amorphous In-Ga-Zn oxide (In:Ga:Zn = 4:1:1), 13 O atoms (those within 4 Å of the defect) at an O vacancy (charge 0; the missing O was bonded to 4 In; nearest metals In at 2.0 Å, In at 2.1 Å, In at 2.5 Å, In at 2.7 Å and Ga at 3.4 Å) by r2SCAN meta-GGA (remark: not checked against measurements; a learned potential made the glass) -> mean initial-state O 1s binding-energy shift (relative to the same atoms without the defect) 0.10 eV
amorphous In-Ga-Zn oxide (In:Ga:Zn = 2:1:2), O atom (neighbours Zn at 2.05 Å (which has 4 O), In at 2.08 Å (4 O), In at 2.10 Å (6 O), In at 2.17 Å (5 O); 2.25 Å from the defect) at an O vacancy (charge +2; the missing O was bonded to 1 In and 3 Zn; nearest metals Zn at 1.9 Å, Zn at 2.4 Å, Zn at 2.4 Å, In at 2.6 Å and Zn at 3.1 Å) by r2SCAN with a full core hole (remark: such values missed their lab check; a learned potential made the glass) -> shift of the onset of the O K-edge absorption (relative to the same atom without the defect) 0.42 eV, shift of the centroid of the O K-edge absorption (relative to the same atom without the defect) -0.17 eV
reaction RhCp(CO)2* → Rh(CO)2* + (Cp)* on Rh(211) precovered with 7.3 CO per nm², 1.78 nm² cell by harmonic transition-state theory on RPBE//rev-vdW-DF2 (remark: the barrier may be too high, as the path starts above the reactants' lowest state; may be too fast, as any rise to the separated fragments isn't counted) -> log10 of the forward rate constant in s⁻¹ (200 °C) 0.8, log10 of the forward rate constant in s⁻¹ (300 °C) 2.8, log10 of the forward rate constant in s⁻¹ (400 °C) 4.2, log10 of the reaction probability per collision from the gas (300 °C, if the layer doesn't block it) -15.3
N on Si's site with added H near the interface of nitrided SiO2 on Si(001), 2.6 Å into the Si from interface 1 by TASK (remark: one site in one model; the passivant doesn't stay bonded at the defect; includes a wider rearrangement of the stack; the same calculation in HSE06 missed its lab check) -> transition level above valence band of Si (+1/0) 0.14 eV, transition level above valence band of Si (0/-1) 0.76 eV
amorphous Ga-Zn oxide (Ga:Zn = 5:1), O atom (bonded to 2 Ga and 1 Zn; 3.44 Å from the defect) at an O vacancy holding one H (charge -1; as H on metal; the missing O was bonded to 3 Ga and 1 Zn; nearest metals Ga at 1.6 Å, Ga at 1.7 Å, Ga at 2.3 Å, Zn at 2.6 Å and Ga at 3.4 Å) by r2SCAN meta-GGA (remark: such values missed their lab check; a learned potential made the glass; metals trap two of the electrons) -> quadrupole coupling C_Q of ¹⁷O 5.73 MHz, field-gradient asymmetry η 0.59
gaseous CrOF2, name: difluorooxochromium by G0W0@ωB97X-D3(BJ)//ωB97X-D3(BJ) (remark: not checked against measurements) -> binding energy of occupied level 1 (counted from the highest, with levels of like energy grouped) 11.8 eV, binding energy of occupied level 2 (counted from the highest, with levels of like energy grouped) 11.9 eV, binding energy of occupied level 3 (counted from the highest, with levels of like energy grouped) 13.9 eV, binding energy of occupied level 4 (counted from the highest, with levels of like energy grouped) 14.2 eV, binding energy of occupied level 5 (counted from the highest, with levels of like energy grouped) 14.7 eV, binding energy of occupied level 6 (counted from the highest, with levels of like energy grouped) 14.8 eV
Mo [Im$\bar{3}$m, #229], substitutional-interstitial Ta-N pair (Ta on the Mo site), 108-site supercell, 3.55 Å apart, sharing 2 host neighbours, N beside 6 Mo by r2SCAN meta-GGA -> shortest N-Mo distance 1.94 Å
the gas-phase reaction Zr(NiPr2)(OMe)3 → ZrH(OMe)3 + iPrN=CMe2 by transition-state theory on ωB97M-V//PBE0-D3(BJ) (remark: not checked against measurements; the saddle lies below the separated products) -> log10 of the high-pressure rate constant in s⁻¹ (300 °C) -1.5, log10 of the high-pressure rate constant in s⁻¹ (400 °C) 0.7
β-SiC, vacancy–N defect pair ($\mathrm{V_{Si}}$–$\mathrm{N_{C}}$), in its lowest form at each charge by DD-r2SCAN (remark: the spin is unsure; not checked against measurements) -> transition level above valence band (0/-1) 1.80 eV, pressure coefficient of the transition level's height above the valence band (0/-1) -6 meV/GPa, pressure coefficient of the transition level's depth below the conduction band (0/-1) 4 meV/GPa
reaction cyclo[CCHCHCHCHCHCHCH]* → CHCHCHCHCHCCHCH* on Al/Cu-terminated η2-CuAl(001) (axes b < c < a) by optB88-vdW//rev-vdW-DF2 (remark: not checked against measurements) -> reaction energy (each species adsorbed separately) 0.03 eV
Si0.5Ge0.5(100)-(2×1), with one Cl on each dimer atom, one impact of a neutral 50 eV Kr atom, incident along the normal, on a line that passes 0.53 Å from Cl 2.0 Å above the top and 1.22 Å from Ge at the top, slab at 0 K, depths below the host's highest atom, negative above it by r2SCAN molecular dynamics (remark: one trajectory, not a mean) -> gain in potential energy (at 0.8 fs) -0.02 eV, gain in potential energy (at 6.7 fs) 0.05 eV, gain in potential energy (at 12.6 fs) 0.78 eV, gain in potential energy (at 18.6 fs) 5.02 eV, gain in potential energy (at 25.3 fs) 16.06 eV, gain in potential energy (at 26.4 fs) 17.07 eV
single ZrS$_{2}$ sheet on a polar monolayer In$_{2}$Te$_{3}$ substrate of the α-In$_{2}$Se$_{3}$ structure type, 2×2 on √3×√3 cells, rotated by 30°, the polar layer strained to fit, the polar layer's dipole towards ZrS2, which lies on its fourfold side by r2SCAN+rVV10 (remark: not checked against measurements; rough, as the gap is nearly or fully closed) -> valence band maximum relative to the vacuum above (at 0.40 of the way from Γ to K in the supercell's folded zone) -5.300 eV, share of the valence band maximum on layer 1 from the bottom 100 %, share of the valence band maximum on layer 2 from the bottom 0.00 %, conduction band minimum relative to the vacuum above (at Γ in the supercell's folded zone) -5.316 eV, share of the conduction band minimum on layer 1 from the bottom 0.00 %, share of the conduction band minimum on layer 2 from the bottom 100 %
amorphous oxide with a metal composition of In:Ga:Zn = 1:3:2, O atom (bonded to 2 Ga and 1 Zn; 2.91 Å from the defect) at interstitial H (charge +1; as a hydroxyl; nearest metals Ga at 2.4 Å, Zn at 2.6 Å, In at 3.0 Å, Ga at 3.1 Å and Zn at 3.3 Å) by r2SCAN meta-GGA (remark: not checked against measurements; a learned potential made the glass; without the cell's charged background, about 0.2 eV higher per unit of positive charge; with the core hole its sign may differ) -> initial-state O 1s binding-energy shift (relative to its element's mean in the defect-free film) -0.36 eV, initial-state O 1s binding-energy shift (relative to the same atom without the defect) 0.15 eV
a-InGaO (In:Ga = 1:2), Ga atom (bonded to 4 O at 1.79 to 1.87 Å), defect-free, quenched sample 4 by r2SCAN meta-GGA (remark: such values missed their lab check; a learned potential made the glass) -> quadrupole coupling C_Q of ⁷¹Ga -18.9 MHz, field-gradient asymmetry η 0.69
(11$\bar{2}$2) symmetric tilt grain boundary about [1$\bar{1}$00] in h.c.p. Ru, pulled along its normal at 0 K with the lateral lattice held, 44-site bicrystal 4.7 Å across at its narrowest with boundaries 13 Å apart by DFT (PBEsol) (remark: not checked against measurements) -> change in the ideal tensile strength from the perfect crystal's (that being pulled the same way in its smallest cell) -20.4 %
monoclinic HfO$_{2}$ [P2$_{1}$/c, #14], La–C defect pair ($\mathrm{La_{Hf}}$–$\mathrm{C_{O}}$), charge -2, spin 1/2, on the O site with 4 Hf at a mean 2.20 Å, about C1 symmetry, nucleus: Hf with 6 O at 2.09 to 2.26 Å and 1 C at 2.20 Å, 2.2 Å from the atom with the most spin by HSE06 hybrid DFT (remark: the isotropic part lacks core polarization) -> isotropic ¹⁷⁷Hf hyperfine coupling a -22.1 MHz, axial ¹⁷⁷Hf hyperfine coupling b (A∥ = a + 2b) 0.85 MHz
isolated Zr adatom at the B-type step (triangular microfacet) on Zn(0001) by r2SCAN+rVV10 (remark: this method missed its lab check on metal adatoms; probably depends on the cell's size; one such structure, met by chance) -> adsorption energy from the free atom, once it has entered or rearranged the surface -5.486 eV
a-GaZnO (Ga:Zn = 1:2), metal atom (of those within 4 Å) whose 1s level changes most at an O vacancy (charge +2) by r2SCAN ΔSCF (remark: not checked against measurements; a learned potential made the glass; most sites include a lasting rearrangement of the glass) -> scatter (1σ) of the core-level Zn 2p binding-energy shift (over 25 sites where that is Zn) 0.46 eV
Al$_{3}$Hf [I4/mmm, #139], self-supporting film (orientation (101), thickness 1.16 nm), D022 structure, 13 atomic layers, both faces Al-terminated and cut 0.90 Å above the next Al layer, 300 K, current along [010] by PBEsol + non-self-consistent spin-orbit coupling on rescaled r2SCAN geometries (remark: not checked against measurements; partly reconstructed from the ideal cut) -> ballistic conductance per width 5.42 G₀/nm, ballistic conductance per cross-sectional area 0.361 ×10¹⁵ S/m², ratio to the bulk's ballistic conductance per area 0.703, ratio to the bulk's conductivity (at the same constant relaxation time) 0.587
TiSi$_{2}$ [Fddd, #70], Mg randomly substituted for Ti, 6.2 per 100 lattice sites, or 19% of the Ti sites, atoms at rest, averaged over directions by r2SCAN + Kubo-Greenwood on PBEsol geometries -> residual resistivity 103 μΩ cm, residual resistivity per defect concentration 17 μΩ cm per % of sites
amorphous oxide with a metal composition of In:Ga:Zn = 2:2:1, In atom (bonded to 5 O; 3.20 Å from the defect) at interstitial H (charge +1; as a hydroxyl; nearest metals In at 2.7 Å, Zn at 2.9 Å, In at 3.0 Å, Zn at 3.0 Å and In at 3.0 Å) by r2SCAN meta-GGA (remark: such values missed their lab check, which had only other elements; a learned potential made the glass; includes a lasting rearrangement of the glass) -> quadrupole coupling C_Q of ¹¹⁵In 178 MHz, field-gradient asymmetry η 0.81
the reaction SiHCl3* → SiCl3* + H* on Si-terminated CoSi2(111) precovered with 6.3 CH2CHCH2 per nm², 1.12 nm² cell by harmonic transition-state theory on r2SCAN+rVV10//rev-vdW-DF2 (remark: the same calculation in rev-vdW-DF2 missed its lab check on clean surfaces' barriers; the barrier may be too high, as the path starts above the reactants' lowest state; the surface itself rearranges; the layer rearranges into a higher form than its reference, and a lower one may exist; the search may have missed a lower arrangement of the layer; the barrier may be too low, as DFT didn't follow the whole path; may be too fast, as any rise to the separated fragments isn't counted) -> log10 of the reaction probability per collision from the gas (300 °C, if the layer doesn't block it) -19.8
amorphous Al$_{2}$O$_{3}$ on the (001) surface of bixbyite In$_{2}$O$_{3}$, added Hf atom (bonded to 6 O at 2.04 to 2.22 Å; 3.7 Å into the bixbyite In2O3 from the interface) at Hf on In's site with added H (charge +2; 3.6 Å into the bixbyite In2O3 from the interface) in a stack by PBEsol ΔSCF on HSE06 geometries (remark: atoms' shifts narrowly missed their lab check; one small model of the interface) -> difference of the Hf 4f binding energy from that of gaseous HfF4 (the solid's counted from the valence band maximum of bixbyite In2O3, and the gas's from the vacuum level) -10.07 eV
protonolysis reaction TaBr$_{2}$F$_{3}$(g) + HF(g) → TaBrF$_{4}$(g) + HBr(g) by transition-state theory with Eckart tunneling on ωB97M-V//ωB97X-D3(BJ) (remark: this method missed its lab check on rates; overstated, as the saddle lies below the reactants) -> log10 of the rate constant in cm³ molecule⁻¹ s⁻¹ (100 °C, high-pressure limit) -11.9, log10 of the rate constant in cm³ molecule⁻¹ s⁻¹ (200 °C, high-pressure limit) -12.2, log10 of the rate constant in cm³ molecule⁻¹ s⁻¹ (300 °C, high-pressure limit) -12.3, log10 of the rate constant in cm³ molecule⁻¹ s⁻¹ (400 °C, high-pressure limit) -12.4